the reaction Ta(NH2)Br3* → TaBr3* + NH2* on N-terminated ε-TaN(10-11) by harmonic transition-state theory on rev-vdW-DF2 (remark: this method missed its lab check on barriers; an earlier saddle may be higher; further bonds break past the saddle) -> log10 k_fwd (s⁻¹) at 200 °C 6.4, log10 k_fwd (s⁻¹) at 300 °C 7.6, log10 k_fwd (s⁻¹) at 400 °C 8.5, log10 of the reverse rate constant in s⁻¹ at 300 °C, per site at unit coverages 2.8
Br + Te system (two neutral atoms in free space), lowest electronic state found, head-on collision, by centre-of-mass energy by scalar-relativistic Hartree-Fock (remark: not checked against measurements) -> turning-point distance for a collision energy of 1 eV 2.071 Å, turning-point distance for a collision energy of 3 eV 1.956 Å, turning-point distance for a collision energy of 10 eV 1.753 Å, turning-point distance for a collision energy of 30 eV 1.510 Å, turning-point distance for a collision energy of 100 eV 1.203 Å, turning-point distance for a collision energy of 300 eV 0.933 Å
near-interface V_O, amorphous HfO2 on 1L MoS2, 5.2 Å into the amorphous HfO2 from interface 1, at a site bonded to 4 Hf by TASK (remark: one site in one model; one charge is only metastable; the same calculation in HSE06 missed its lab check) -> ε(+1/0) − E_VBM (monolayer MoS2) 2.64 eV
atomic fluorine adsorbed as a layer on Al/Ni-terminated NiAl(110), 0.94 nm² cell by optB88-vdW//rev-vdW-DF2 (remark: not checked against measurements; the surface itself rearranges; at best metastable in rev-vdW-DF2; may be far too high, as forms that rebuild the surface were set aside) -> mean energy of formation per adsorbate from F2(g) at 16.0 per nm² -3.93 eV
glassy Si3N4, reaction Si-N + H2 → Si-H + H-N of one molecule with one Si-N bond, at one 1.74 Å bond picked as typical, with the attacked Si bonded to 4 N, and the leaving N to 3 Si at angles of 109° and 130° to the bond by PBE0-D3(BJ) on r²SCAN+rVV10 geometries (remark: the same calculation in r2SCAN+rVV10 missed its lab check on reaction energies; a learned potential made the glass; the attacked bond doesn't fully break) -> product-state energy with the free molecule plus empty glass as the zero of energy (negative = more stable) 1.32 eV
amorphous InGaZnO4 generated with a cooling rate of 3 K/ps, O atom (neighbours Zn at 1.94 Å (which has 4 O), Zn at 2.05 Å (4 O), In at 2.19 Å (6 O), Zn at 2.22 Å (5 O); 2.35 Å from the defect) at interstitial H (charge 0; as H on metal; nearest metals Zn at 1.8 Å, Zn at 2.1 Å, In at 2.6 Å, Zn at 2.8 Å and In at 3.1 Å) by LAK on r²SCAN geometries (remark: a learned potential made the glass; the structure isn't a minimum in HSE06; this form is never the stable one in HSE06) -> isotropic ¹⁷O hyperfine constant a_iso -24.7 MHz, ¹⁷O hyperfine principal value (smallest in magnitude) -6.2 MHz, intermediate-magnitude principal component of the oxygen-17 hyperfine interaction -6.5 MHz, ¹⁷O hyperfine coupling Azz (largest-magnitude principal value) -61.3 MHz
an interstitial O2 molecule in amorphous In-Ga-Zn oxide (In:Ga:Zn = 1:2:1), at a site beside a void where it rests at charge 0 as a triplet O2 molecule, with O bonded to In at 2.59 Å, and O bonded to In at 2.45 Å by r2SCAN meta-GGA (remark: a learned potential made the glass; not checked against measurements, and a related check on crystals missed; one site in one model) -> (−2/0) thermodynamic transition level below the conduction band edge 0.67 eV
INT2 for aqueous HF-assisted Si–N hydrolysis of the Si3N4 model cluster Si(NH2)3-NHSiH3, 3 further explicit waters, etchant at 1 mol/L, associative path; at this point: adduct by B3LYP-D4/C-PCM -> internuclear distance of the scissile Si–N bond to the leaving group 1.748 Å, length of the new Si-O bond 1.769 Å, ∠(new bond, bond to LG) 93 degrees
amorphous Al2O3 with 7.2 OH per nm², etch step *Al + *OH + HCl(g) → *Al-Cl + H2O(g) (HCl turning OH into H2O), 1.11 nm² cell by rev-vdW-DF2//r²SCAN+rVV10 (remark: not checked against measurements; a higher saddle may lie on the way; one patch of a glass that a learned potential made; the saddle covers only a later part of the step; the saddle covers only part of the step; the surface is metastable, as it has a lower form) -> Ea,rev (from the adsorbed products) 0.27 eV
MgO(100) (clean surface), Cl atom (bonded to Si, and to Mg of the surface; Cl-Si 2.13 Å, Cl-surface Mg 2.74 Å) of intact adsorbed Si2Cl6, coverage 0.71 per nm² by r²SCAN on r²SCAN+rVV10 geometries (remark: a bond of the surface opens) -> ground-state partial charge on Cl from Bader analysis -0.76 e, Cl Bader charge (core-hole state, incl. hole charge) -0.02 e, screening electrons gained by the adsorbate with the core hole (Bader count, which overstates charge transfer) 0.13
a single Ru adatom on Cu(100) with Al in a quarter of its top layer by r²SCAN+rVV10 (remark: the added element's arrangement is assumed) -> nearest-neighbour distance to Al at the preferred adsorption site 2.42 Å, vertical distance above the outermost atom of the clean surface, at the minimum-energy site 1.59 Å, atoms-in-molecules (AIM) charge at the lowest-energy site -0.56 e, Hirshfeld spin moment (absolute value) of the adsorbed atom at its global-minimum adsorption site 1.96 Bohr magnetons
bare ruthenium(0001), bis(cyclopentadienyl)ruthenium adsorbed on a full inhibitor layer of pyridine (bound by pyridine → pyridine*; 2.5 per nm²), less one molecule per cell,, 1.57 nm² cell by r²SCAN+rVV10 -> shortest Ru–Ru distance between the molecule and the surface 2.53 Å, d_min(H_molecule–Ru_surface) 1.78 Å, h(Ru) of the precursor above the uppermost heavy atom of the unperturbed layer -0.1 Å, Q_Bader(adsorbate) -0.23 e
zirconium nitride (No. 225), free-standing 0.61 nm diameter [110] nanowire, 8 atoms per repeat, as Zr4N4 by RPBE on rescaled r²SCAN geometries -> calculated band gap 0.10 eV [observed: undoped ZrN (NaCl type, Fm-3m): band gap = 0 eV (a metal, no gap)]
the reaction Ti(C6H6)* → Ti(cyclo[CCHCHCHCHCH])* + H* on Al-terminated γ-TiAl(110) by harmonic transition-state theory on r²SCAN+rVV10//rev-vdW-DF2 (remark: the same calculation in rev-vdW-DF2 missed its lab check on barriers; the energy of spin polarization is rev-vdW-DF2's; the slab's lower magnetic state isn't used) -> log10 k_fwd (s⁻¹) at 200 °C -5.8, log10 k_fwd (s⁻¹) at 300 °C -2.6, log10 k_fwd (s⁻¹) at 400 °C -0.3
the reaction SiHOC(CH3)(CHC(CH3)(O))* → SiOC(CH3)(CHC(CH3)(O))* + H* on Mo(321) by rev-vdW-DF2 -> Si-H separation at the saddle point for the dissociating bond 2.00 Å, TS imaginary mode frequency with a frozen slab (absolute value) 530 cm-1, net Bader charge on the adsorbate in the activated complex -1.37 e, zero-point energy correction to the forward activation energy -0.06 eV
clean Si(111)-2×2 with adatoms, neutral P atom on Si's site, 1.54 nm² cell by r²SCAN+rVV10 (remark: this method missed its lab check) -> segregation energy from the sixth atomic layer to an adatom's place (negative if favourable) -0.21 eV, segregation energy from the sixth atomic layer to the top atomic layer (a site that bears an adatom) (negative if favourable) -0.33 eV, segregation energy from the sixth atomic layer to the top atomic layer (a threefold site) (negative if favourable) -1.24 eV, E(layer 2) − E(layer 6) -0.41 eV, E_seg(6→3), negative = favourable -0.37 eV